Computed values

SiO₂(101) surface in the α-cristobalite phase with a silanol number of 4.9 OH/nm² (single silanols), etch step (*O)3Si(NH2) + HF(g) → (*O)3SiF + NH3(g) (HF replacing NH2), 1.63 nm² cell by r²SCAN+rVV10 (remark: not checked against measurements) => adsorption energy E_ads before reaction (negative = exothermic) -0.87 eV, net energy change from isolated reactants to isolated products -0.73 eV, relative energy of the adsorbed product state (separated reactants = 0) -1.08 eV, desorption energy E_des of the volatile product 0.35 eV
Si(100)-(2×1), with one H on each dimer atom, etch step H2O2(g) → OH (on the site's neighbour Si) + OH (on the site's own Si), with the surface's Si-Si parted (the first reaction of H2O2 near the Si-O back bond of (*O)2(*SiH)SiH; O inserted in two of its back bonds), 1.18 nm² cell by HSE06-D3(BJ)//r²SCAN+rVV10 (remark: not checked against measurements) => adsorption energy E_ads before reaction (negative = exothermic) -0.24 eV, E_rxn (product minus isolated reactants) -5.84 eV